r2SCAN predicts that cubic Ra2AgIO6 [Fm-3m] has an average net Bader charge per Ag atom of 0.77 e, an average net Bader charge per Ra atom of 1.66 e, an average net Bader charge per I atom of 3.50 e and an average net Bader charge per O atom of -1.27 e.
r2SCAN gives trigonal Rb2LiRhH6 [P-3m1] an average net Bader charge per Rb atom of 0.82 e, an average net Bader charge per Li atom of 0.87 e, an average net Bader charge per Rh atom of 0.09 e and an average net Bader charge per H atom of -0.43 e.
r²SCAN+rVV10 predicts that MgSn2Se4 [C2] has an average net Bader charge per Mg atom of 1.64 e, an average net Bader charge per Sn atom of 1.12 e and an average net Bader charge per Se atom of -0.97 e.
r2SCAN predicts that orthorhombic Sc2AuAs [Cmcm] has an average net Bader charge per Sc atom of 1.66 e, an average net Bader charge per Au atom of -1.59 e and an average net Bader charge per As atom of -1.74 e.
r²SCAN+rVV10 gives monoclinic CsBa2YBr8 [P2/m] an average net Bader charge per Cs atom of 0.84 e, an average net Bader charge per Ba atom of 1.59 e, an average net Bader charge per Y atom of 2.12 e and an average net Bader charge per Br atom of -0.77 e.
r2SCAN gives Ba2MgB6O12 [R-3] an average net Bader charge per Ba atom of 1.68 e, an average net Bader charge per Mg atom of 1.78 e, an average net Bader charge per B atom of 2.41 e and an average net Bader charge per O atom of -1.63 e.
r2SCAN predicts that hexagonal YCuP [P-6m2] has an average net Bader charge per Y atom of 1.73 e, an average net Bader charge per Cu atom of -0.42 e and an average net Bader charge per P atom of -1.32 e.
r²SCAN+U+rVV10 predicts that monoclinic Mn3Sn5Br16 [Cm] has an average net Bader charge per Mn atom of 1.36 e, an average net Bader charge per Sn atom of 1.19 e and an average net Bader charge per Br atom of -0.63 e.
r2SCAN predicts that orthorhombic CsU2O4F5 [Cmcm] has an average net Bader charge per Cs atom of 0.94 e, an average net Bader charge per U atom of 3.20 e, an average net Bader charge per O atom of -0.91 e and an average net Bader charge per F atom of -0.74 e.
r²SCAN+rVV10 predicts that triclinic PuBr3F [P1] has an average net Bader charge per Pu atom of 2.22 e, an average net Bader charge per Br atom of -0.51 e and an average net Bader charge per F atom of -0.69 e.
r²SCAN+rVV10 predicts that trigonal InHfTe2 [P-3m1] has an average net Bader charge per In atom of 0.43 e, an average net Bader charge per Hf atom of 1.69 e and an average net Bader charge per Te atom of -1.06 e.
r2SCAN predicts that cubic LiNiH3 [Pm-3m] has an average net Bader charge per Li atom of 0.90 e, an average net Bader charge per Ni atom of 0.23 e and an average net Bader charge per H atom of -0.38 e.
r²SCAN+rVV10 predicts that laurionite-type Ba(OH)I has an average net Bader charge per Ba atom of 1.57 e, an average net Bader charge per O atom of -1.33 e, an average net Bader charge per H atom of 0.53 e and an average net Bader charge per I atom of -0.77 e.
r2SCAN gives orthorhombic Sr8Ag3Au2 [Cmmm] an average net Bader charge per Sr atom of 1.20 e, an average net Bader charge per Ag atom of -1.71 e and an average net Bader charge per Au atom of -2.23 e.
r²SCAN+rVV10 gives orthorhombic C10H10AgF6N4PS [P21212] an average net Bader charge per F atom of -0.83 e.
r²SCAN+rVV10 gives cubic ordered AlSb0.75As0.25 [P-43m] an average net Bader charge per Al atom of 1.88 e, an average net Bader charge per Sb atom of -1.84 e and an average net Bader charge per As atom of -2.00 e.
r²SCAN+rVV10 predicts that orthorhombic H2Te2O3F4 [Fdd2] has an average net Bader charge per H atom of 0.67 e, an average net Bader charge per Te atom of 2.62 e, an average net Bader charge per O atom of -1.20 e and an average net Bader charge per F atom of -0.75 e.
r2SCAN gives HoVO4 [I41/amd] an average net Bader charge per Ho atom of 2.28 e, an average net Bader charge per V atom of 2.27 e and an average net Bader charge per O atom of -1.14 e.
r²SCAN+rVV10 gives RbLuFeS3 [P21/m] an average net Bader charge per Rb atom of 0.83 e, an average net Bader charge per Lu atom of 1.97 e, an average net Bader charge per Fe atom of 0.93 e and an average net Bader charge per S atom of -1.24 e.
r²SCAN+rVV10 gives triclinic C15H13ClN2O3 [P-1] an average net Bader charge per C atom of 0.25 e, an average net Bader charge per H atom of 0.15 e, an average net Bader charge per O atom of -1.21 e, an average net Bader charge per N atom of -0.87 e and an average net Bader charge per Cl atom of -0.24 e.
r2SCAN gives tetragonal Pd5Pt4Ag [P4/mmm] an average net Bader charge per Pd atom of 0.09 e, an average net Bader charge per Pt atom of -0.14 e and an average net Bader charge per Ag atom of 0.11 e.
r2SCAN gives TaRuOsAl [F-43m] an average net Bader charge per Ta atom of 1.50 e, an average net Bader charge per Ru atom of -1.33 e, an average net Bader charge per Os atom of -2.23 e and an average net Bader charge per Al atom of 2.05 e.
r2SCAN gives Na5Er4Si4O16F [I-4] an average net Bader charge per Na atom of 0.89 e, an average net Bader charge per Er atom of 2.26 e, an average net Bader charge per Si atom of 3.30 e, an average net Bader charge per O atom of -1.61 e and an average net Bader charge per F atom of -0.85 e.
r2SCAN gives orthorhombic NbVMo3 [Cmcm] an average net Bader charge per Nb atom of 0.51 e, an average net Bader charge per V atom of 0.68 e and an average net Bader charge per Mo atom of -0.40 e.